Simulation summary

Hf2ZrAlC4 (#47)
functional: vdW-DF2
electronic density of states near the Fermi level (within about 0.2 eV): 0.426 states/eV per atom

Cu2AgZn (#99)
functional: PBEsol
electronic density of states near the Fermi level (within about 0.2 eV): 0.289 states/eV per atom
average band velocity magnitude at E_F: 10.50 10⁵ m/s
directionally averaged bare plasma frequency: 8.753 eV
intraband plasma frequency ω_p (E ∥ ab): 8.817 eV
Drude plasma energy ħω_p along the c axis: 8.623 eV
direction-averaged ρλ: 7.386 10⁻¹⁶ Ω m²

Ta2Co (I4/mcm), +1% biaxial strain in the (110) plane
functional: r²SCAN+SOC
remark: doubtful: the average over energy may be far from the value at the Fermi level itself, and can even change the other way
electronic density of states near the Fermi level (within about 0.2 eV): 0.850 states/eV per atom

LuAlSn (#187)
functional: SCAN
electronic density of states near the Fermi level (within about 0.2 eV): 0.543 states/eV per atom